{"compound": "In in place of Ge at the interface of NiGe(001) on Ge(001)", "system": "1.03×10¹⁴ per cm²", "method": "r2SCAN", "remark": "the contact is strongly strained; an idealized interface; this method failed its lab check", "energy relative to the main interface site (in place of Ge, in the interior of Ge) [eV]": 0.95, "energy relative to the main interface site (in place of Ge, in the seventh atomic layer of Ge) [eV]": 0.88, "energy relative to the main interface site (in place of Ge, in the third atomic layer of Ge) [eV]": 0.32, "energy relative to the main interface site (in place of Ge, in the second atomic layer of Ge) [eV]": 0.12, "energy relative to the main interface site (in place of Ge, in the first atomic layer of Ge) [eV]": 0.00, "energy relative to the main interface site (in place of Ge, in the third atomic layer of NiGe) [eV]": 0.03}